Simulation summary

| formula | space group | system | functional | remark | ΔH$_{f}$ [eV per atom] |
|---|---|---|---|---|---|
| rhombohedral CoCu$_{2}$W | R$\bar{3}$m | - | PET-OMat-S (machine-learned potential) | - | 0.34 |
| LaCu3O4 | Pm-3n | - | r2SCAN+D3(BJ)-ATM | - | -1.59 |
| triclinic CH$_{7}$Ga$_{3}$O | P$\bar{1}$ | - | rVV10 | - | 0.08 |
| Y5PAs4 | Immm | - | r2SCAN | - | -1.85 |
| rhombohedral FeO$_{6}$Sn$_{2}$Zn | R3 | - | AM05 | doubtful: it includes the strain energy of another functional's geometry | -1.44 |
| Nb2Ru3Sn2 | R3m | - | PET-OMAD-S (machine-learned potential) | - | -0.29 |
| monoclinic Cu$_{5}$Pb | C2/m | - | RPA@r2SCAN | - | 0.12 |
| tetragonal Ag$_{5}$Nb | P4/mmm | - | HSE06 | doubtful: it includes the strain energy of another functional's geometry | 0.15 |
| tetragonal Re$_{8}$V | I4/mmm | - | LDA | - | 0.17 |
| rhombohedral CoKO$_{2}$ | R$\bar{3}$m | - | PBEsol | - | -1.26 |
| PtPd2Sn | P4/mmm | - | r2SCAN | - | -0.48 |
| cubic Ba$_{2}$IrS$_{6}$Sr | Fm$\bar{3}$m | - | GAM | - | -0.81 |
| trigonal CGe$_{3}$Si$_{3}$Zr | P3m1 | - | PET-OMAD-S (machine-learned potential) | - | 0.00 |
| tetragonal Fe$_{3}$OsTa$_{4}$ | P4/mmm | - | r2SCAN+rVV10 | - | -0.17 |
| monoclinic C$_{2}$H$_{9}$N$_{4}$O$_{4}$As | Cc | - | r2SCAN+rVV10 | - | -0.63 |
| tetragonal Cd$_{4}$Ge$_{3}$Sr | P4/mmm | - | PBEsol | - | -0.17 |
| orthorhombic B$_{2}$Fe$_{5}$Zr | Immm | spins ferromagnetic | TM | doubtful: it includes the strain energy of another functional's geometry | -0.36 |
| MoRu8 | I4/mmm | - | PBEsol | - | 0.10 |
| triclinic C$_{11}$H$_{24}$Cl$_{6}$Tl$_{2}$Te$_{2}$ | P$\bar{1}$ | - | TM | doubtful: it includes the strain energy of another functional's geometry | -0.29 |
| rhombohedral Nb$_{3}$Pd$_{2}$Ti$_{3}$ | R32 | - | LDA | doubtful: it includes the strain energy of another functional's geometry | -0.30 |
| monoclinic LaO$_{9}$ScY$_{4}$ | Cm | - | PBEsol | - | -3.58 |
| tetragonal AlNi$_{2}$Pd | P4/mmm | - | OFR2 | - | -0.46 |
| rhombohedral LaNaO$_{6}$Zr$_{2}$ | R3 | - | r2SCAN | - | -3.47 |
| orthorhombic Ca$_{3}$FeN$_{3}$ | Cmcm | - | PET-OMat-S (machine-learned potential) | - | -0.81 |